DFT results

| formula | space group | system | theory | remark | result |
|---|---|---|---|---|---|
| HfSnPtSe6 | Cm | - | HSE06+D3 | - | mean atomic volume 24.6 Å^3/atom |
| Ag₂GaBS₄ | I4̄, no. 82 | - | r²SCAN | - | electron effective mass 0.22 m0 |
| Sc₇Ge₂Te₂ | Imm2, no. 44 | - | vdW-DF3-opt2 | - | D(E) averaged from about 0.4 eV below to about 0.4 eV above EF 1.040 states/eV per atom |
| NaBa₃SbO₆ | R3̄c, no. 167 | neutral sodium on the antimony site (Na_Sb), 44-atom supercell | DSH | - | theoretical HOMO-LUMO gap 2.544 eV; total spin magnetic moment of the cell 4 μ_B; maximum local spin moment 0.686 μ_B |
| Ti₅Sn | - | (100)-oriented film, thickness ≈ 8 Å, Nb substituted for the outermost Ti | r²SCAN | - | D(E) averaged from about 0.2 eV below to about 0.2 eV above EF 1.313 states/eV per atom |
| Y₂PtSi(001) slab | P2₁/m, no. 11 | slab thickness = 7.3 Å | HSE | - | theoretical energy band gap 0.00 eV |
| Hf₃ZrS₂Se₆ | - | atomically thin sheet | DFT-LDA | - | E_vac − E_VBM 5.94 eV |
| Mn₂Ta₂O₇(010) slab | C2/m, no. 12 | slab thickness = 8.9 Å | r2SCAN+rVV10 | not the ground state; doubtful: it includes the strain energy of another functional's geometry | surface energy 0.82 J/m² |
| PdCu | R3̄m, no. 166 | neutral palladium vacancy (V_Pd), Pd-rich limit, 32-atom supercell | PET-OMat-S (machine-learned potential) | - | defect formation energy 1.54 eV |
| VPdAu(110) slab | I4mm, no. 107 | slab thickness = 7.8 Å | GGA-PBEsol | - | surface energy 1.92 J/m² |
| Mg₄ZnSn₃(110) slab | P4/mmm, no. 123 | slab thickness = 9.1 Å | rev-vdW-DF2 | - | work function 4.00 eV |
| La₂Pt₂Pd₄B | I4/mmm, no. 139 | neutral native lanthanum interstitial (Laᵢ), 36-atom simulation cell, with respect to the elemental phases | PET-OMAD-S (machine-learned potential) | - | defect formation energy 1.06 eV |
| Ca₂HgSn | Fm3̄m, no. 225 | silver substitutional on mercury (Ag_Hg), 1/8 substitution | PET-OMAD-S (machine-learned potential) | - | ΔE_sub 0.62 eV |
| Pb₇S₄Se₃ | Cm, no. 8 | antimony substitutional on lead (Sb_Pb) (site 7 of 7), 1/21 substitution | HSE | - | theoretical largest spacing between adjacent energy levels near the Fermi level 0.832 eV; theoretical HOMO-LUMO gap 0.000 eV |
| MgPb6S7 | C2/m | (001) surface, 9.1 Å film | HSEsol | doubtful: it includes the strain energy of another functional's geometry | surface energy 0.24 J/m² |
| SrCa₂Ga₂(100) slab | I4/mmm, no. 139 | slab thickness = 14.5 Å | GGA-PBEsol | - | D(E) averaged from about 0.2 eV below to about 0.2 eV above EF 0.878 states/eV per atom |
| CaRu₂BGe₂ | P4/mmm, no. 123 | - | HSE | - | D(E) averaged from about 0.4 eV below to about 0.4 eV above EF 0.261 states/eV per atom |
| HfZr₂CN₂ | I4/mmm, no. 139 | - | GGA-PBEsol | - | mean atomic volume 12.0 Å^3/atom |
| InBP2 | P3m1 | - | r²SCAN | - | lattice parameter a 3.647 angstrom; c 12.63 angstrom; mass density 4.282 g/cc; mean nearest-neighbour distance 2.173 angstrom; separation of the closest pair of atoms 1.957 angstrom |
| Pd₂NiAu | R3̄m, no. 166 | - | SCAN+rVV10 | - | D(E) averaged from about 0.2 eV below to about 0.2 eV above EF 0.450 states/eV per atom; mean carrier speed at the Fermi energy 6.544 10⁵ m/s; spin polarisation near the Fermi level -34.24 %; maximum local spin moment 1.237 μ_B |
| Ba2CaWO6 | C2/m | (010) surface, 8.8 Å film | HSE | - | E_vac − E_VBM 6.19 eV |
| BaMgSiS₄ | P2₁/m, no. 11 | neutral sulfur vacancy (V_S) (site 1 of 3), 28-atom simulation cell, with respect to the elemental phases | GAM | - | defect formation energy 2.26 eV |
| Ba5Ga | P4/mmm | - | GGA-PBEsol | - | D(E) averaged from about 0.2 eV below to about 0.2 eV above EF 1.459 states/eV per atom; Voigt–Reuss–Hill shear modulus 7.17 GPa; E_Hill 17.70 GPa; c11 29.45 GPa; c12 3.31 GPa; c13 5.87 GPa |
| Nb₆WCN₆ | P3m1, no. 156 | tantalum substitutional on niobium (Ta_Nb) (site 2 of 6), x_Ta = 5.56% | r2SCAN+SOC | - | D(E) averaged from about 0.4 eV below to about 0.4 eV above EF 0.134 states/eV per atom |